Computed values

transition-state theory on HSE06-D3(BJ)//r2SCAN+rVV10 gives the reaction O-H* + Hf(NMe2)4 → O-Hf(NMe2)3* + HNMe2 (Hf(NMe2)4 = tetrakis(dimethylamido)hafnium) at a full inhibitor layer of ethanethiol (bound by EtSH + OH* → C2H5S* + H2O; 3.3 per nm²) on a-HfO2 with an OH site density of 6.7 sites/nm² (1.19 nm² supercell, gas pressure 10 Pa) (remark: not checked against measurements; from a constrained structure, not a true saddle; one patch of a glass that a learned potential made; with estimated vibrations) a Arrhenius activation energy of the reaction from the adsorbed state (250 °C) of 0.99 eV, a log10 of the rate constant of the reaction from the adsorbed state in s⁻¹ (250 °C) of 6.0, a log10 of the reverse rate constant in s⁻¹ (250 °C) of 6.0 and a log10 of the reaction probability per collision (250 °C) of -11.7.

DFT (r2SCAN) gives one F atom replacing one O atom in amorphous In-Ga oxide (In:Ga atomic ratio 1:5) (charge -1, as a fluoride ion, with two electrons trapped near it, with F bonded to Ga at 1.91 Å, Ga at 2.08 Å) (remark: a learned potential made the glass; in a larger cell the conduction band may take its electrons) a highest harmonic wavenumber of the defect's atoms, with the host held of 430 cm-1 and a Bader charge of that F of -0.81 e.

hybrid DFT (HSE06) gives Cr on Si's site in β-Si3N4 in P63/m (charge +1, spin 1/2, about Cs symmetry, nucleus: Si with 4 N at 1.72 to 1.76 Å, 3.04 Å from the atom with the most spin, mean of 3 alike) (remark: the isotropic part lacks core polarization) a principal ²⁹Si hyperfine value (smallest in size) of -19.2 MHz, a principal ²⁹Si hyperfine value (middle in size) of -19.4 MHz and a principal ²⁹Si hyperfine value (largest in size) of -24.4 MHz.

ωB97M-V//r2SCAN+rVV10 gives the reaction O-Mo(NtBu)2(NMe2)* + H2S → O-Mo(NtBu)2(SH)* + HNMe2 (co-reactant's ligand exchange; following O-H* + Mo(NtBu)2(NMe2)2 → O-Mo(NtBu)2(NMe2)* + HNMe2; the grafted Mo is bonded to one O of the surface) on α-cristobalite SiO2(101) with 4.9 single silanols per nm² (1.63 nm² cell) (remark: not checked against measurements) an adsorption energy before reaction (negative if bound) of -0.41 eV, a reaction energy (from the separated reactants to the separated products) of 0.00 eV, a reaction energy (from the separated reactants to the separated products, at the best site found) of -0.27 eV, a reaction energy (from the separated reactants to the adsorbed products, before desorption) of -0.45 eV and a desorption energy of the gaseous product of 0.44 eV.

RPBE predicts that coherently strained Nb on Ag(100) (remark: the same calculation in r2SCAN+rVV10 missed its lab check on wetting; a layer relaxed to another structure in this method) has an energy per atom to add monolayer 2 from the unstrained bulk metal of -0.32 eV and an energy per atom to add monolayer 3 from the unstrained bulk metal of 0.32 eV.

r2SCAN+rVV10 predicts that the reaction [C6H6N]* + Hf(NMe2)4 → NMe2* + [C6H6N]Hf(NMe2)3 (Hf(NMe2)4 = tetrakis(dimethylamido)hafnium) at a full inhibitor layer of aniline (bound by aniline + OH* → C6H6N* + H2O; 4.3 per nm²), less one molecule per cell, on a-InGaZnO4 with an OH site density of 6.9 sites/nm² (1.16 nm² surface unit cell) (remark: not checked against measurements; may be too low, as electrons probably enter the slab's coarsely sampled conduction band; one patch of a glass that a learned potential made; the slab has a lower form) has a transition-state energy (relative to the separated reactants) of 1.63 eV, an activation barrier (from the adsorbed state) of 2.54 eV, a reaction energy (from the separated reactants to the adsorbed products) of 0.10 eV and a reaction energy (from the separated reactants to the separated products) of 0.52 eV.

r2SCAN+rVV10//rev-vdW-DF2 gives CH3CH2C(O)CHCHCHCH/Co(0001) (remark: the same calculation in rev-vdW-DF2 missed its lab check) a formation energy (against CH4(g), H2O(g) and H2(g)) of 6.74 eV.

r2SCAN+rVV10 predicts that the etch step (*Si)2SiF2 + HF(g) → (*Si)SiF3 + *SiH (HF breaking the Si-Si back bond; once the site has reacted with 1 F2) on Si(100)-(2×1) surface with every surface dimer terminated by one F per atom (surface unit cell of 1.18 nm²) has a length of the new Si-F bond in the product of 1.59 Å and a length of the new Si-H bond in the product of 1.49 Å.

RPBE-D3//r2SCAN+rVV10 gives NF3 on an amorphous Al2O3 film surface with [OH] = 7.2 nm⁻² (molecular adsorption, coverage 0.90 nm⁻²) (remark: not checked against measurements; one small patch, and a learned potential made the glass; the surface is metastable, as it has a lower form) an adsorption energy (negative if bound) of -0.17 eV.

transition-state theory on ωB97M-V//r2SCAN+rVV10 gives the reaction [C2H5O]* + Ru(tmm)(CO)3 → [C2H5O]Ru(tmm)(CO)2* + CO (Ru(tmm)(CO)3 = tricarbonyl(trimethylenemethane)ruthenium) at a full inhibitor layer of ethanol (bound by EtOH + OH* → C2H5O* + H2O; 4.7 per nm²) on a-Ta2O5 with an OH site density of 4.7 sites/nm² (1.27 nm² supercell, gas pressure 10 Pa) (remark: not checked against measurements; from a constrained structure, not a true saddle; one patch of a glass that a learned potential made; the slab has a lower form; the true top may be higher; with estimated vibrations) a Arrhenius activation energy of the reaction from the adsorbed state (250 °C) of 2.06 eV, a log10 of the rate constant of the reaction from the adsorbed state in s⁻¹ (250 °C) of -7.1 and a log10 of the reaction probability per collision (250 °C) of -20.2.

B3LYP-D4/C-PCM predicts that the second transition state in the aqueous cleavage of the Si-O bond of Si(OH)3-OAl(OH)2(H2O) (a cluster model of a silicate of Al) by HF2⁻ (3 further explicit waters, etchant at 1 mol/L, associative path; at this point: 3 H transfers) has a Si-O distance (bond to the leaving group) of 1.730 Å and a magnitude of the imaginary frequency of 435 cm-1.

LAK gives orthorhombic NbNiGe in Pnma (r2SCAN-relaxed structure, b < a < c) a mean Fermi velocity of 2.77 ×10⁵ m/s.